Computed values

At the DFT (r2SCAN) level, SrSi on Si(111) shows an interface energy per unit area of 0.494 J/m2.
According to DFT (r2SCAN), TiGe₂ in contact with InGaAs₂(110) has an interface energy per unit area of 0.772 J/m2.
At the DFT (r2SCAN) level, NbC in contact with CdSe(10-10) shows an interface energy per unit area of 0.323 J/m2.
According to DFT (r2SCAN), Ho on In2AsP(110) has an interface energy per unit area of -3.94 J/m2.
At the DFT (r2SCAN) level, Ir in contact with Si(110) shows an interface energy per unit area of -1.70 J/m2.
At the DFT (r2SCAN) level, Zr5Si3 on BAs(110) shows an interface energy per unit area of 0.727 J/m2.
According to DFT (r2SCAN), Ti in contact with Cd₂SeTe(001) has an interface energy per unit area of -0.764 J/m2.
At the DFT (r2SCAN) level, RhSi in contact with Ga₂AsSb(001) shows an interface energy per unit area of 0.938 J/m2.
According to DFT (r2SCAN), Mo on AlSb(110) has an interface energy per unit area of 1.16 J/m2.
At the DFT (r2SCAN) level, TiSi₂ in contact with BeTe(110) shows an interface energy per unit area of 1.20 J/m2.
At the DFT (r2SCAN) level, Zr in contact with InAs(100) shows an interface energy per unit area of -1.51 J/m2.
According to DFT (r2SCAN), ScSi on InAs(110) has an interface energy per unit area of -0.360 J/m2.
According to DFT (r2SCAN), Gd₃Si₅ in contact with Ge(111) has an interface energy per unit area of -0.419 J/m2.
According to DFT (r2SCAN), In on Cd2SeTe(001) has an interface energy per unit area of 0.0976 J/m2.
According to DFT (r2SCAN), Hf in contact with BAs(001) has an interface energy per unit area of -0.394 J/m2.
At the DFT (r2SCAN) level, CaSi in contact with Ge(110) shows an interface energy per unit area of -0.102 J/m2.
At the DFT (r2SCAN) level, Sc₅Si₃ in contact with Ge(110) shows an interface energy per unit area of -0.589 J/m2.
According to DFT (r2SCAN), Ti₃SiC₂ in contact with BP(110) has an interface energy per unit area of -0.0646 J/m2.
According to DFT (r2SCAN), Be in contact with Si(110) has an interface energy per unit area of 1.62 J/m2.
According to DFT (r2SCAN), Cu in contact with ZnTe(001) has an interface energy per unit area of 1.06 J/m2.
At the DFT (r2SCAN) level, Os in contact with GaAs(110) shows an interface energy per unit area of 1.99 J/m2.
At the DFT (r2SCAN) level, CoSi₂ in contact with BP(001) shows an interface energy per unit area of 1.45 J/m2.
At the DFT (r2SCAN) level, Mo in contact with Ga₂AsSb(110) shows an interface energy per unit area of 1.29 J/m2.
At the DFT (r2SCAN) level, NbSi2 on In2AsP(110) shows an interface energy per unit area of 1.43 J/m2.
At the DFT (r2SCAN) level, Ti₅Si₃ in contact with Ga₂AsSb(110) shows an interface energy per unit area of 0.911 J/m2.
According to DFT (r2SCAN), Mo on CdSe(0001) has an interface energy per unit area of 1.17 J/m2.
According to DFT (r2SCAN), the cobalt–lead interface has an interface energy of 1.01 J/m2 and a W_sep of 1.70 J/m2.
At the DFT (r2SCAN) level, C49-TiSi2 on Ga2AsP(001) shows an interface energy per unit area of 0.328 J/m2.
At the DFT (r2SCAN) level, V in contact with Si(100) shows an interface energy per unit area of 0.128 J/m2.
According to DFT (r2SCAN), Ta in contact with CdSe(10-10) has an interface energy per unit area of 0.294 J/m2.
At the DFT (r2SCAN) level, TiSi₂ in contact with InGaAs₂(110) shows an interface energy per unit area of 1.34 J/m2.
According to DFT (r2SCAN), Ru₂Si in contact with GaP(110) has an interface energy per unit area of 0.780 J/m2.